Computed values

Calculations on the band of the Si-O stretch of OH bonded to Si (mixed with the motion of the slab's own bonds; bend of OH bonded to Si; one mode per cell) at the reacting site after the step H2O(g) → OH* + H* (at the two atoms of one dimer (bare Si and bare Si)) on (2×1) reconstruction of clean Si(001) (2.4 nm² cell) with rev-vdW-DF2 (remark: the product may have lower forms) yield a harmonic wavenumber of 856 cm-1.

Calculations on an O atom (bonded to 1 In and 2 Ga; 3.21 Å from the defect) at an O vacancy (charge 0; the missing O was bonded to 2 In and 1 Ga; nearest metals In at 1.3 Å, In at 1.9 Å, Ga at 2.6 Å, Zn at 3.1 Å and In at 3.9 Å) in amorphous indium gallium zinc oxide with an atomic ratio of In:Ga:Zn = 4:1:1 with DFT (r2SCAN) (remark: not checked against measurements; a learned potential made the glass; with the core hole its sign may differ) yield an initial-state O 1s binding-energy shift (relative to its element's mean in the defect-free film) of 0.06 eV and an initial-state O 1s binding-energy shift (relative to the same atom without the defect) of 0.00 eV.

Calculations on InP (110) surface, bare before adsorption, with 8.2 × 10¹⁴ O atoms/cm² adsorbed (1.47 nm² cell) with r2SCAN+rVV10 (remark: a rebuilt layer, which a real surface needn't reach; this method missed its lab check on level shifts) yield a shift of the vacuum level from the unmodified surface (against the potential deep in the slab) of 0.17 eV.

Calculations on the transition state of the gas-phase ligand exchange IrCl3 + SiH3N(CH3)2 → Ir(N(CH3)2)Cl2 + SiH3Cl (singlet path) with ωB97X-D3(BJ) yield a Si-Cl distance (forming bond) of 2.13 Å and a Si-Cl Mayer bond order (forming bond) of 0.92.

With r2SCAN+rVV10, we obtain for the reaction O-H* + O-Sn(iPr)(NMe2)2* → (O)2Sn(iPr)(NMe2)* + HNMe2 (later ligand exchange; following O-H* + Sn(iPr)(NMe2)3 → O-Sn(iPr)(NMe2)2* + HNMe2; the grafted Sn is bonded to one O of the surface) on a-SiO2 at a surface coverage of 4.1 OH/nm² (1.45 nm² cell) (remark: one patch of a glass that a learned potential made; charges from the smooth valence density) a Bader charge of the reacting O atom at the transition state of -1.55 e, a Bader charge of the reacting H atom at the transition state of 0.57 e, a Bader charge of the reacting Sn atom at the transition state of 1.98 e and a Bader charge of the reacting N atom at the transition state of -1.28 e.

With HISS, we obtain for near-interface V_O in a HfO2/SiO2/Si(110) heterostructure (0.3 Å into the amorphous SiO2 from interface 2, the first interface of SiO2 with HfO2, at a site bonded to 1 Hf + 1 Si) (remark: one site in one model; one charge is only metastable; includes a wider rearrangement of the stack; not converged with the cell's size; the same calculation in HSE06 missed its lab check) a transition level above valence band of Si (+2/+1) of 2.22 eV and a transition level above valence band of Si (+2/0) of 1.48 eV.

Calculations on amorphous Ti60W15N25 (melt-quenched) with r2SCAN on PBEsol geometries (remark: a learned potential made the glass) yield a rough share of the projected density of states at the Fermi level (on Ti) of 80 %, a rough share of the projected density of states at the Fermi level (on W) of 18 % and a rough share of the projected density of states at the Fermi level (on N) of 2 %.

With hybrid DFT (HSE06), we obtain for a Zn–Zn defect pair (ZnAl–ZnAl) in sapphire (aluminium oxide) (charge -1, spin 1/2, about C1 symmetry, nucleus: O with 3 Al at 1.83 to 1.96 Å and 1 Zn at 2.14 Å, 2.48 Å from the atom with the most spin) (remark: HSE06, which gave the structure, may spread the hole too far) a principal ¹⁷O hyperfine value (smallest in size) of 1.68 MHz, a principal ¹⁷O hyperfine value (middle in size) of 1.82 MHz, a principal ¹⁷O hyperfine value (largest in size) of -64.5 MHz and a core-polarization part of the isotropic ¹⁷O hyperfine coupling of 18.4 MHz.

With optB88-vdW on rev-vdW-DF2 geometries, we obtain for an ordered monolayer of the sulfonic acid C8H18O3S (R-SO3H → RSO3* + ½ H2, R = octyl) on unfunctionalized TiN(100) (3.74 molecules per nm², 1 per cell) (remark: not checked against measurements) a reaction energy per molecule (from the uncoated surface and the gas, negative if favourable) of -3.64 eV.

Calculations on interstitial Ru in zinc-blende CdTe (F-43m) with DD-RSH-CAM (remark: a lower state may be missing; this method missed its lab check) yield a highest stable charge of 2 e and a lowest stable charge of 0.00 e.

With r2SCAN-D4/SMD//B3LYP-D4, we obtain for H3O⁺-assisted hydrolysis of Si(OSiH3)F2–OSiH3 (a cluster mimicking SiO2) at the Si–O bond in water (6 further explicit waters, etchant at 1 mol/L, associative path) (remark: this method missed its lab check; the change with temperature is unreliable; probably too high, as the hydronium must stay beside the bond) a log10 of the Eyring rate per bond in s⁻¹ (80 °C, 1 mol/L of etchant) of 2.8 and a log10 of the Eyring rate per bond in s⁻¹ (160 °C, 1 mol/L of etchant) of 2.7.

With r2SCAN with semicore states, we obtain for an O atom (bonded to 2 In and 1 Ga at 1.83 to 2.22 Å) in amorphous In-Ga-O with In:Ga = 1:1 (defect-free, quenched sample 5) (remark: such values missed their lab check; a learned potential made the glass) a quadrupole coupling C_Q of ¹⁷O of 5.39 MHz.

Calculations on the band of the symmetric Hf-O stretch of O bonded to two Hf and Mo (mixed with the antisymmetric Mo-F stretch of F bonded to Hf and Mo; Hf-O stretch of OH bonded to two Hf; one mode per cell) at the reacting site before the step O-MoF5* + H2O → O-MoF4(OH)* + HF (earlier: MoF6 binds at O-H and loses F as HF) on hydroxylated monoclinic HfO2(-111), with 2.3 terminal OH and 2.3 bridging OH per nm² (1.3 nm² cell) with rev-vdW-DF2 (remark: such values missed their lab check in r2SCAN+rVV10; other bonds also changed, which the equation doesn't show; less sure, as it couples to atoms that were held) yield a harmonic wavenumber of 419 cm-1.

Calculations on an O atom (bonded to 1 Ga and 3 Zn; 3.55 Å from the defect) at two interstitial H from a split H2 (charge 0; as one H on metal and a hydroxyl; the metals nearest to either H are Zn at 1.6 Å, Zn at 2.5 Å, In at 2.6 Å, In at 2.6 Å and In at 2.8 Å) in amorphous In-Ga-Zn oxide (In:Ga:Zn = 1:1:2) with HSE06 on r2SCAN geometries (remark: such values missed their lab check; a learned potential made the glass; the sign means little, as η is near 1) yield a quadrupole coupling C_Q of ¹⁷O of 1.13 MHz.

Calculations on an ordered monolayer of the thiol C8H18S (R-SH → RS* + ½ H2, R = octyl) on bare CoSi2(111), ending in a Si-Co-Si trilayer (5.47 molecules per nm², 2 per cell) with rev-vdW-DF2 (remark: this kind of calculation missed its lab check; such changes were mostly too negative) yield a change in work function on coating of -2.39 eV.

With r2SCAN on HSE06 geometries, we obtain for a B–S defect pair (BC–SC) in carbon (Fd-3m) (charge 0, spin 1/2, about Cs symmetry, nucleus: C with 4 C at 1.53 to 1.56 Å, 2.98 Å from the atom with the most spin, mean of 2 alike) a net spin on the atom (in its Voronoi cell) of 0.008 electrons.